Calculated properties

Compound & Symmetry & System & Theory & Remark & Result \\
\hline
CrSiTe3 & - & neutral Si-on-Cr antisite in a sheet, 30-atom cell & PBEsol & - & work function 4.49 eV \\
phi-In2Ag (101) surface & I4/mcm & 11.1 Å film & LDA & doubtful & density of states within about 0.2 eV of the Fermi level 0.388 states/eV per atom \\
PdTa2S5Se & Cm & - & LDA & - & volume 18.5 Å³/atom \\
niobium titanium carbide Nb2TiC3 & P-3m1 & - & PBEsol & - & density of states within about 0.4 eV of the Fermi level 0.338 states/eV per atom \\
GaAlN2 & Pmn21 & - & LDA & - & theoretical band gap 3.05 eV \\
lithium copper hafnium selenide LiCuHf2Se5 & Cmcm & two-dimensional (2D) nanosheet, 1 layer & HSE06 & - & ionization potential 5.17 eV \\
In3AlN4 & Pm & neutral N vacancy (site 3 of 4), 32-atom cell, from the pure elements & PBE+D3(BJ) & doubtful: it includes the strain energy of another functional's geometry & formation energy 2.12 eV \\
ordered In0.75Ga0.25Te0.25Se0.75 & Cm & two-dimensional (2D) nanosheet, 2 layers & HSE06@PBE & doubtful & ionization potential 5.99 eV \\